Simulation summary

We ran DFT-PBE on TiIrSi (Pnma, no. 62) and found that its net moment is 0.0 μB per atom.

When LuSBr (P4/nmm, no. 129) is calculated with DFT-r2SCAN, the electronic permittivity by r2SCAN is 4.85.

When Rb<sub>4</sub>RhO<sub>4</sub> (I4/m, no. 87) is calculated with DFT-r2SCAN, the density is 3.98 g/cm³, the energy above competing phases is -67 meV/atom and the cohesive energy is 3.47 eV/atom.

When Fe2TiCl6 (C2/m) is calculated with r2SCAN+U+rVV10, the density is 3.13 g/cm³ and the energy above competing phases is 11 meV/atom.

When Tl4(OCN)Cl3 (Cm) is calculated with DFT-r2SCAN, the density is 5.94 g/cm³, the energy above competing phases is 64 meV/atom and the cohesive energy is 3.64 eV/atom.

When K4CuO4 (I-4) is calculated with DFT-r2SCAN, the calculated least direct gap is 1.16 eV.

We ran DFT-HSE06 on TlAuSe (Pmma, no. 51) and found that its calculated band gap is 0.2 eV.

We ran DFT-r2SCAN on ordered Hf<sub>0.5</sub>Ti<sub>0.5</sub>Ni (Amm2, no. 38) and found that its density is 9.62 g/cm³, its energy above competing phases is 29 meV/atom, its cohesive energy is 5.51 eV/atom and its states at Fermi level is 0.58 per eV per atom.

When Hf<sub>5</sub>MnTe<sub>2</sub> (I4/mcm, no. 140) is calculated with r2SCAN+rVV10, the net moment is 0.0 μB per atom.

When ScCuAuZn (P4/nmm) is calculated with DFT-r2SCAN, the energy of formation is -0.4 eV per atom.

When B2 ScCu (Pm-3m, no. 221) is calculated with r2SCAN+rVV10, the calculated band gap is 0.0 eV. When ScCu (Pm-3m) is measured, the band gap is 0 eV (CsCl type, a metal, no gap).

When DyAu6In (Pmmn) is calculated with DFT-PBE, the energy of formation is -0.4 eV per atom.

When Ca<sub>2</sub>Zr<sub>3</sub>O<sub>8</sub> (Pm, no. 6) is calculated with DFT-r2SCAN, the net moment is 0.0 μB per atom.

We ran vdW-DF-cx on KCaBi (P4/nmm, no. 129) and found that its density is 4.00 g/cm³ and its energy above competing phases is -43 meV/atom.

When CdMnI<sub>4</sub> (C2/m, no. 12) is calculated with r2SCAN+rVV10, the net moment is 0.0 μB per atom.

When P2BrCl7 (Cm) is calculated with r2SCAN+D4, the volume is 30 Å³ per atom.

We ran DFT-r2SCAN on MnFeCoP (F-43m, no. 216) and found that its largest atomic moment is 2.98 μB, its magnetisation is 1.37 T, its size of the spin polarisation at Fermi level is 100 % and its lead of parallel spins over the best other order is 143 meV per magnetic atom.

We ran Boltzmann equation in PET-MAD, on a structure that the potential relaxed and DFT didn't on Sr3ThAs2Te2 (R-3m) (temperature: 300) and found that its share of the lattice thermal conductivity that is tunnelling between modes at 300 K by the Boltzmann equation in a learned potential is 4 %, its share of the heat-carrying phonons' scattering that is by four-phonon collisions at 300 K by the Boltzmann equation in a learned potential is 8 % and its free path beyond which half of the heat is carried at 300 K by the Boltzmann equation in a learned potential is 25.7 nm.

We ran r2SCAN+U on KScV<sub>3</sub>O<sub>5</sub> (R3m, no. 160) (remark: the magnetic order is undecided) and found that its net moment is 0.2 μB per atom.

When NaZnB<sub>2</sub>O<sub>4</sub>F (P2<sub>1</sub>, no. 4) is calculated with r2SCAN+rVV10, the shear modulus is 26 GPa and the Young's modulus is 70 GPa.

We ran DFT-r2SCAN on BaOs2Ir4P2 (I4/mmm) (no spin) and found that its density is 14.41 g/cm³, its cohesive energy is 6.47 eV/atom and its states at Fermi level is 0.523 per eV per atom.

When PbIBr (I4/m, no. 87) is calculated with DFT-PBE, the energy of formation is -0.8 eV per atom.

When Pb<sub>2</sub>AlSbO<sub>6</sub> (R3, no. 146) is calculated with r2SCAN+rVV10, the density is 7.06 g/cm³, the energy above competing phases is 17 meV/atom and the cohesive energy is 4.94 eV/atom.

We ran DFT-r2SCAN on pyrite-type MnTe<sub>2</sub> and found that its density is 6.13 g/cm³, its energy above competing phases is -14 meV/atom and its cohesive energy is 2.99 eV/atom. Experimentally, it has a density of 6.15 g/cm³ (from lattice constant).

We ran DFT-HSE06 on RbBiF<sub>4</sub> (I4<sub>1</sub>md, no. 109) and found that its calculated band gap is 6.3 eV.

When zircon-type PuSiO<sub>4</sub> is calculated with DFT-r2SCAN, the volume is 13 Å³ per atom.

We ran r2SCAN+U on NaMnFeF<sub>6</sub> (P321, no. 150) and found that its net moment is 0.0 μB per atom.

We ran DFT-r2SCAN on MgNbCo<sub>2</sub> (Fm-3m, no. 225) and found that its volume is 14 Å³ per atom.

When LaPt<sub>3</sub>O<sub>6</sub> (Cmmm, no. 65) is calculated with DFT-r2SCAN (remark: the magnetic order is undecided), the largest atomic moment is 0.08 μB, the magnetisation is 0.03 T, the size of the spin polarisation at Fermi level is 27 % and the lead of parallel spins over the best other order is 2.7 meV per magnetic atom.

When K<sub>2</sub>Ni<sub>5</sub>P<sub>5</sub> (I4/m, no. 87) is calculated with r2SCAN+rVV10, the density is 3.88 g/cm³, the energy above competing phases is 81 meV/atom, the cohesive energy is 4.16 eV/atom and the states at Fermi level is 0.49 per eV per atom.

When CaLa<sub>4</sub>Sb<sub>4</sub>Te (I4/mmm, no. 139) is calculated with DFT-r2SCAN, the volume is 35 Å³ per atom.

When MgCoO<sub>2</sub> (Fd-3m, no. 227) is calculated with r2SCAN+U, the energy of formation is -2.1 eV per atom.